Calculated properties

crystal	system	method	remark	result
reaction Ru(EtCp)(dmpd)* → Ru(EtCp)* + dmpd* on Ru(0001) precovered with 5.0 O per nm²	1.59 nm² cell, dmpd: 2,4-dimethylpentadienyl	harmonic transition-state theory on rev-vdW-DF2	this method missed its lab check on clean surfaces' barriers; the barrier may be too high, as the path starts above the reactants' lowest state; the path may rise further; only an estimate, as no saddle converged; may be too fast, as any rise to the separated fragments isn't counted	log10 of the forward rate constant in s⁻¹ (200 °C) -7.2; log10 of the forward rate constant in s⁻¹ (300 °C) -3.9; log10 of the forward rate constant in s⁻¹ (400 °C) -1.6; log10 of the reaction probability per collision from the gas (300 °C, if the layer doesn't block it) -8.1
elementary step CH3C(O)CHCCH* + * → CH3CCHCCH* + O* on Mo(321)	-	harmonic transition-state theory on r2SCAN+rVV10//rev-vdW-DF2	the same calculation in rev-vdW-DF2 missed its lab check on barriers	log10 of the forward rate constant in s⁻¹ (200 °C) 10.4; log10 of the forward rate constant in s⁻¹ (300 °C) 10.8; log10 of the forward rate constant in s⁻¹ (400 °C) 11.1; log10 of the backward rate constant in s⁻¹ (300 °C, per site at unit coverages) -3.6